At the one-shot HSE06 on r2SCAN+rVV10 orbitals and geometries level, a free-standing (101) slab of tetragonal (P42/nmc) Hf$_{0.5}$Zr$_{0.5}$O$_{2}$ with 6 cation layers (indexed on a 3.6 × 3.6 × 5.2 Å cell, Hf and Zr in alternate planes, bare, doped with 1 Si for Hf per 45 Å² cell, dopants in the second cation layer) (remark: not checked against measurements) shows a solution energy with α-cristobalite consumed and monoclinic HfO$_{2}$ released of 0.810 eV per Si.